DFT results

harmonic transition-state theory on optB88-vdW//rev-vdW-DF2 gives the reaction CH3C(O)2CHC(CH)O* + O* → CH3C(O)2CC(CH)O* + OH* on Ru(10-15) (remark: the same calculation in rev-vdW-DF2 missed its lab check on barriers) a log10 of the forward rate constant in s⁻¹ (200 °C, per site at unit coverages) of -5.1, a log10 of the forward rate constant in s⁻¹ (300 °C, per site at unit coverages) of -1.9, a log10 of the forward rate constant in s⁻¹ (400 °C, per site at unit coverages) of 0.3 and a log10 of the backward rate constant in s⁻¹ (300 °C, per site at unit coverages) of -1.5. harmonic transition-state theory on r²SCAN+rVV10//rev-vdW-DF2 predicts that Mo((CH$_{3}$)$_{3}$CN)(N(CH$_{3}$)$_{2}$)* → Mo(N(CH$_{3}$)$_{2}$)* + (CH$_{3}$)$_{3}$CN* on the Mo(110) surface (remark: the same calculation in rev-vdW-DF2 missed its lab check on barriers; no saddle was found on the path) has a log10 of the forward rate constant in s⁻¹ (200 °C) of 10.7, a log10 of the forward rate constant in s⁻¹ (300 °C) of 11.3, a log10 of the forward rate constant in s⁻¹ (400 °C) of 11.7 and a log10 of the backward rate constant in s⁻¹ (300 °C, per site at unit coverages) of 10.6.